Calculated properties

HSE06 on r2SCAN geometries predicts that beta-Ga2O3 (C2/m) containing 1.6×10²¹ lead atoms per cubic centimeter in place of 4.17% of its gallium atoms (periodic array of neutral dopants, site beside 6 O, at the undoped r2SCAN lattice, site symmetry m, no spin-orbit coupling) (remark: not checked against measurements; another form is close in energy, and other methods may prefer it) has a minority-spin VB edge shift (doped − undoped), lowest split level of -0.029 eV, a share of the valence-band-edge spectral weight in its lowest-energy split component (minority spin) of 17 %, a minority-spin VB edge shift (doped − undoped), second-lowest split level of 0.035 eV and a host VBM character of the second-lowest VBM-derived minority-spin level of 67 %.

rev-vdW-DF2 gives the reaction SiH3Cl* → SiH3* + Cl* on Si-terminated tetragonal WSi2(112) precovered with 4.8 CH3 per nm² (1.24 nm² cell) (remark: the barrier may be too high, as the path starts above the reactants' lowest state; the surface itself rearranges; the layer rearranges into a higher form than its reference, and a lower one may exist; DFT didn't follow the whole path) a Si-Cl separation at the saddle point for the dissociating bond of 2.34 Å, a modulus of the imaginary harmonic frequency of the transition structure on a rigid slab of 47 cm⁻¹, a q_ads(TS), net Bader charge of -0.34 e and a ZPE(TS) − ZPE(reactant state) of -0.04 eV.

rev-vdW-DF2 predicts that *MoO2F2 → *MoO2F + *F on Mo(110) predosed with aluminum to 14.3 atoms nm⁻² (1.12 nm² cell) (remark: this method missed its lab check on clean surfaces' barriers; an adsorbed state may be short-lived; it may split as it lands) has an activation barrier relative to the adsorbed reactant of 0.02 eV.

r2SCAN on HSE06 geometries gives V_Si-F_O in zircon-type ZrSiO4 (charge 0, spin 1/2, about Cs symmetry, nucleus: Zr with 8 O at 2.14 to 2.20 Å, 2.16 Å from the atom with the most spin) a quadrupolar coupling constant of ⁹¹Zr of 1.60 MHz and a net spin within the atom's Voronoi cell of -0.020 electrons.

r2SCAN on HSE06 geometries gives an Au_C center in cubic diamond (carbon) (charge -1, spin 1, about C3v symmetry, nucleus: C with 3 C at 1.48 to 1.49 Å and 1 Au at 1.89 Å, 1.89 Å from the atom with the most spin) a net spin within the atom's Voronoi cell of 0.006 electrons.

r2SCAN ΔSCF gives Si_Ga-Ca_Ga in wurtzite gallium(III) nitride in P63mc (charge 0, atom: Si with 4 N at 1.72 to 1.80 Å, part of the defect) (remark: such values missed their lab check; the frozen core may make Si's shifts 10 to 20% too large) a Si 2p core-level shift with respect to Si_Ga in the +1 charge state of -0.57 eV, an initial-state contribution to the Si 2p core-level shift relative to substitutional Si on the Ga site in charge state +1 of -0.59 eV and a Si 2p XPS shift due to final-state effects (referenced to silicon substituting for gallium in the +1 charge state) of 0.02 eV.

ωB97M-V/SMD//B3LYP-D4 with no outer waters gives Sn(C6H4O2)(OH)3(H2O)⁻ (aq) (octahedral, singlet, ligand bound by 2 phenolic O; ligand, in any protonation state: catecholate) an intrinsic atomic orbital (IAO) charge of the Sn atom of 1.93 e, a summed intrinsic-atomic-orbital charge over the catecholate ligand of -1.30 e, an average IAO charge per hydroxide ligand of -0.59 e, an aqua ligand charge (IAO) of 0.14 e and a net atomic charge of the most positive H from IAO population analysis of 0.431 e.

r2SCAN+rVV10 gives a C atom (bonded to H, C and S; one of 2 alike) of intact adsorbed thiophene on bare monoclinic HfO2(-111) (coverage 0.76 per nm²) a bond length d(C-H) of 1.08 Å, a bond length d(C-C) of 1.37 Å, a bond length d(C-S) of 1.73 Å and a vertical position with respect to the top non-H surface atom prior to adsorption of 1.5 Å.

rev-vdW-DF2//r2SCAN+rVV10 gives CH4 adsorbed on a fluorinated anatase TiO2(001) surface with 4.7 F per nm² in terminal (singly coordinated) sites (coverage 0.78 per nm², intact) (remark: not checked against measurements; the real surface's reconstruction is left out) an E_ads (negative for stable adsorption) of -0.13 eV.

r2SCAN gives an H atom (neighbours Ga at 1.63 Å (which has 3 O), In at 1.94 Å (3 O); nearest O at 2.64 and 2.77 Å) at an O vacancy holding two H (charge 0; as two H on metals; the missing O was bonded to 2 In and 1 Ga; nearest metals In at 1.8 Å, Ga at 2.0 Å, In at 2.9 Å, Zn at 3.1 Å and In at 3.3 Å) in amorphous indium gallium zinc oxide with an atomic ratio of In:Ga:Zn = 3:1:1 (remark: such values missed their lab check, which had only other elements; a learned potential made the glass; includes a lasting rearrangement of the glass) a quadrupolar coupling C_Q(²H) of 0.077 MHz and an asymmetry parameter η of the electric field gradient tensor of 0.20.

rev-vdW-DF2 gives the reaction Ru(CH3)Cp(CO)2* → Ru(CH3)(CO)2* + (Cp)* on Ru(0001) precovered with 7.5 NH per nm² (1.59 nm² cell) (remark: this method missed its lab check on clean surfaces' barriers; the layer has a lower arrangement that the search missed; DFT didn't follow the whole path; an earlier saddle may be higher; the clean surface's value is doubtful; it binds differently on the clean surface) a coverage-induced shift of the transition-state energy from its clean-surface value, both relative to the gas phase of 1.65 eV.

LAK ΔSCF on r2SCAN geometries gives a Hf atom (bonded to 6 O at 2.02 to 2.19 Å; 2.0 Å from the defect's centre; 3.4 Å into the monoclinic HfO2(010) from the electrode's outer plane) at an O vacancy (4.1 Å into the monoclinic HfO2(010) from the electrode's outer plane) in a stack of MIM structure with a monoclinic HfO2(010) dielectric, TiN(001) electrodes and 7.5 × 10¹⁴ cm⁻² of excess O (remark: atoms' shifts narrowly missed their lab check; one small model of the interface; includes a wider rearrangement of the stack; atoms move off their sites; the defect has rebonded away from its first site; a lower structure may be missing; the oxide's binding energies are probably too high) a Fermi-referenced Hf 4f binding energy of the solid minus the vacuum-referenced value for HfF4 gas of -8.37 eV.